First-principles data

1. Mg₁₄ZnVO₁₆ (space group P4/mmm): r2SCAN+U slope of E_g versus pressure 37.6 meV/GPa, calculated V(dE_g/dV) -6.37 eV, slope of ln(magnetic moment) vs. ln(volume) 0.08, incompressibility K 170 GPa